Simulation summary

At the r2SCAN meta-GGA level, corundum-type indium(III) oxide shows a density ρ of 7.23 g/cc, an E_compound − E_competing phases of 21 meV atom⁻¹ and a cohesion energy of 4.47 eV/atom. Experimentally, it has a density of 7.3115 g/cm³ (α, corundum). Experimentally, In2O3 (cubic, Ia-3) has a cohesive energy of 2152 kJ/mol (atomization energy at 0 K).
At the r2SCAN meta-GGA level, a (11-22) slab of V2Ru3Be (space group No. 164) shows a γ_surf of 3.30 J/m2.
At the r2SCAN meta-GGA level, a (110) slab of SrMg8Ag4 (space group No. 139) shows a hydrogen adsorption energy calculated with the r²SCAN functional of -0.35 eV.
At the r2SCAN meta-GGA level, the (151) surface of YCoSi2 (space group Cmcm) (no spin) shows a γ_surf of 1.70 J/m2.
At the r2SCAN meta-GGA level, the (20-3) surface of HfNb6Mo2 (space group C2/m) shows a γ_surf of 2.48 J/m2.
At the r2SCAN+D4 level, Nb3Se2 (space group No. 164) shows a compression modulus of 64 GPa.
At the the study of doping limits (r2SCAN, against HSE06's band edges) level, Li3SbS4 (space group Pmn21) shows an n-type doping limit (E_CBM − EF) of 0.349 eV and a VBM-referenced Fermi energy at the hole-doping limit of 1.06 eV.
At the r2SCAN meta-GGA level, a (201) slab of AgAsO2 (space group No. 5) shows a γ_surf of 0.42 J/m2.
At the r2SCAN+rVV10 level, a (001) slab of K3Bi2I6Br3 (space group No. 14) shows an ionization potential of 6.31 eV.
At the r2SCAN meta-GGA level, a dilute V solute in Hf24VGe15 (space group No. 44) (remark: with the V on Hf) shows an enthalpy of solution of the dopant of 0.02 eV, an enthalpy of solution of the dopant at saturation of 0.56 eV, a dopant relaxation volume of -6.2 Å³ and a binding energy E_bind between a dopant atom and a vacancy of 0.23 eV.
At the DFT (PBEsol) level, InTaS2 (space group P-6m2) shows a computed Eg of 0.00 eV.
At the r2SCAN meta-GGA level, a (211) slab of Mg15PdS16 (space group No. 229) shows a γ_surf of 1.10 J/m2.
At the r2SCAN+U level, CaCu2O4 (space group No. 88) shows a computed Eg (direct) of 1.07 eV.
According to r2SCAN meta-GGA, a (112) slab of Ti4NiC2 (space group No. 139) has a γ_surf of 1.95 J/m2.
According to the study of a defect (r2SCAN, against HSE06's band edges), the Na_i defect in AgCuHgSnTe4 (space group No. 82) has a defect formation energy (DFE) with EF at the center of the band gap, under defect-favoring growth conditions of 0.52 eV and an interstitial E_f at EF = Eg/2 (elemental chemical potential) of -1.19 eV.
According to PBE0, Ba16CeHf7O32 (space group No. 123) has a computed Eg of 5.47 eV.
At the rev-vdW-DF2 level, InSbTe3 (space group No. 160) shows a density ρ of 6.43 g/cc and an E_compound − E_competing phases of 11 meV atom⁻¹.
At the HSE06 hybrid DFT level, Zn8PtSc15O32 (space group C2/m) shows an average volume per atom of 11.9 Å³/atom.
According to DFT (PBEsol), Fe8Al3 (space group R-3m) has a density ρ of 6.93 g/cc, an E_compound − E_competing phases of 16 meV atom⁻¹ and a density of states at the Fermi level of 0.74 per eV per atom.
At the r2SCAN meta-GGA level, a (111) slab of Nb6AlSn (space group No. 200) shows a γ_surf of 1.99 J/m2.
At the r2SCAN meta-GGA level, a (11-21) slab of GdPd2Al3 (space group No. 191) shows a γ_surf of 1.56 J/m2.
According to r2SCAN meta-GGA, Y3VCo8 (space group No. 160) has a largest atomic magnetic moment of 1.88 μB, a magnetization of 0.58 T and a magnitude of the spin polarisation of the Fermi-level density of states of 27 %.
According to the study of doping limits (r2SCAN+rVV10, against HSE06's band edges), Cu2GeTeSe2 (space group Imm2) has an n-type doping limit (E_CBM − EF) of 0.04 eV, a VBM-referenced Fermi energy at the hole-doping limit of -0.53 eV and a lower of the two doping limits, each measured into the gap from its band edge of -0.53 eV.
At the r2SCAN meta-GGA level, a (100) slab of half-Heusler ErAuPb (another cut of the same face) shows a γ_surf of 1.27 J/m2.